DFT results

crystal & space group & method & remark & result \\
\hline
MnCo10B3 & Fm-3m & DFT-r2SCAN & - & net spin moment 1.24 μ_B/atom \\
Co$_5$FeS$_8$ & F-43m & DFT-r2SCAN & - & G-modulus 54.2 GPa; Young's modulus (Y) 139 GPa; ν 0.28; mass density 4.73 g/cc; bulk modulus −V(∂P/∂V) 106 GPa; universal anisotropic index 0.12 \\
Sr2CuIn8 & P4/mmm & DFT-r2SCAN & - & G-modulus 20.2 GPa; Young's modulus (Y) 52.3 GPa; ν 0.30; mass density 6.73 g/cc; bulk modulus −V(∂P/∂V) 42.9 GPa; universal anisotropic index 0.08 \\
Sr2In3PaSe6 & C2/m & r2SCAN+rVV10 shifted to the HSE06 gap & - & n$_∞$ 2.73; electronic part of the relative permittivity (ε$_{el}$) 7.47; RI at 589 nm 3.13; optical birefringence (λ → ∞) 0.208; double refraction for 589 nm light 0.372; direct absorption onset at α = 1 μm⁻¹ 2.26 eV \\
Sc2IrPtAl4 & Amm2 & DFT-r2SCAN & - & real part of the dielectric constant at a wavelength of 633 nm -2.4; imaginary part of the dielectric function at 633 nm 18 \\
TlNpGeSe$_3$ & P2$_1$/m & r2SCAN+rVV10 & - & V/N 29.1 Å³/atom \\
Ca$_3$AgAu$_2$ & Cmmm & DFT-r2SCAN & - & hyperbolic bandwidth 0.00 eV; mean interband ε″ (800–2500 nm) 4.7 \\
CoCrS$_3$ & P2$_1$/m & DFT-r2SCAN & - & B$_0$ 78 GPa \\
C12H8FeMoN2O4 & P21/m & r2SCAN+rVV10 & - & CBM effective mass 11.00 m_0 \\
FrZnCrF6 & Imma & r2SCAN+U & - & net spin moment 0.00 μ_B/atom \\
LaIrGeN & P4/nmm & DFT-r2SCAN & - & reflectance at a wavelength of 450 nm 36 %; reflectance at a wavelength of 550 nm 32 %; reflectance at a wavelength of 633 nm 31 %; reflectance at a wavelength of 650 nm 31 % \\
Rb4Mg3VF12 & Im-3m & r2SCAN+U shifted to the HSE06 gap & - & n$_∞$ 1.48; electronic part of the relative permittivity (ε$_{el}$) 2.19; RI at 589 nm 1.49; V-number 100; direct absorption onset at α = 1 μm⁻¹ 7.44 eV; calculated onset energy in excess of the band gap E$_g$ 2.92 eV \\
Cu2ZnSiS4 & Pc & DFT-r2SCAN & - & electron effective mass at 5° from the a axis 0.23 m_0; electron effective mass at 5° from the normal to the ab plane 0.25 m_0; electron effective mass m$_e$* along the b direction 0.28 m_0 \\
CrP$_4$O$_{11}$ & P2$_1$/c & r2SCAN+U & - & opposite-spin valence band edge below the VBM 3.78 eV; absolute difference between majority- and minority-spin CBM energies 0.37 eV \\
NiSnGe & F-43m & DFT-r2SCAN & - & G-modulus 33.2 GPa; Young's modulus (Y) 90.3 GPa; ν 0.36; mass density 7.82 g/cc; bulk modulus −V(∂P/∂V) 106 GPa; universal anisotropic index 0.15 \\
MnNi$_6$Zn & P-6m2 & DFT-r2SCAN & metallic, and in good metals electrons carry most of the heat & bulk modulus divided by modulus of rigidity 2.36; longitudinal elastic wave velocity (v$_l$) 5.73 km s⁻¹; shear wave velocity 2.98 km s⁻¹; average acoustic velocity 3.34 km s⁻¹; Debye temp. 445 K; amorphous limit of the lattice thermal conductivity 1.3 W/mK \\
Ti$_5$ZnBi$_2$ & I4/mcm & DFT-r2SCAN & - & N(E$_F$) 0.63 per eV per atom \\
Rb2BaCdP2 & Pmc21 & r2SCAN+rVV10 shifted to the HSE06 gap & - & n$_a$(589 nm) 3.69; b-axis refractive index at 589 nm 3.14; index of refraction for c-polarized light (589 nm) 3.62 \\
Zr$_2$SiAsS$_2$ & P-4m2 & DFT-r2SCAN & - & magnitude of e²qQ/h at the S site 3.93 MHz; highest S NQR frequency 1.98 MHz \\
C6H7BrN2O2 & Fdd2 & r2SCAN+rVV10 & - & ΔE$_{hull}$ 369 meV/atom; energy of cohesion 4.59 eV atom⁻¹; mass density 1.93 g/cc \\
SrGeO4H2 & I-42d & DFT-r2SCAN & - & ΔE(VB1–VB2) 0.00 eV \\
Y3NiIr2Al3 & P-62m & DFT-r2SCAN & - & Al 3p orbital occupancy per atom 2.3; DOS-weighted average of E − E$_F$ over occupied Al 3p states -2.93 eV \\
C15H13Cl2CoN5S & P-1 & r2SCAN+rVV10 & - & electric field gradient V$_{zz}$ at Co 4.40 ×10²¹ V/m²; EFG asymmetry parameter η at the Co site 0.64; magnitude of e²qQ/h at the Co site 44.7 MHz; highest Co NQR frequency 9.16 MHz; electric field gradient V$_{zz}$ at S 22.2 ×10²¹ V/m²; EFG asymmetry parameter η at the S site 0.26 \\
InPuSnCl$_6$ & P4$_2$nm & r2SCAN+U & - & In 5s orbital occupancy per atom 1.9; normalized first moment of the occupied In 5s projected density of states about the VBM -2.08 eV; In 5p orbital occupancy per atom 0.7; Pu 6d orbital occupancy per atom 1.7; Pu 5f orbital occupancy per atom 5.2; normalized first moment of the occupied Pu 5f projected density of states about the VBM -0.94 eV \\